First-principles data

Mg4O12Ti3Zr (space group P-1, No. 2)
functional: GGA-PBEsol
enthalpy of formation: -2.99 eV atom⁻¹

Y4N2Te3 (space group C2/m), (010) surface, 4.0 Å film
functional: AM05
E_vac − E_CBM: 2.90 eV

As3Ge3La10 (space group P-62m, No. 189), Pb substitutional on Ge (Pb_Ge), substituted fraction x = 1/6
functional: r²SCAN+rVV10+SOC
substitution energy E_sub: 0.34 eV

Cu3Sn (space group P63/mmc, No. 194), Co substitutional on Sn (Co_Sn), substituted fraction x = 1/6
functional: r²SCAN
lattice parameter a: 5.413 Å
c: 4.298 Å
mean dopant–neighbour distance over the 12 closest atoms: 2.619 Å
volumetric strain based on volume per atom: -2.886 %

Ru2Ti3 (space group P4/mmm, No. 123), (101) slab, slab thickness = 9.0 Å
functional: r²SCAN+rVV10
work function Φ: 3.87 eV

Hf8Sn (space group I4/mmm, No. 139)
functional: PET-OMat-S (machine-learned potential)
stiffness matrix element C44: 67.88 GPa
isotropic Poisson ratio (VRH): 0.294
polycrystalline longitudinal sound velocity: 3.600 km/s
speed of sound (shear waves, polycrystal): 1.943 km/s
ΘD (elastic): 229.5 K

LaPt2Y (space group Amm2, No. 38), (110) slab, slab thickness = 10.2 Å
functional: r²SCAN+SOC
work function Φ: 3.07 eV

AsPt (space group P63/mmc, No. 194), (10-10) slab, slab thickness = 6.7 Å
functional: r²SCAN+D3(BJ)
mean density of states in a window of roughly ±0.2 eV centred on EF: 0.600 states/eV per atom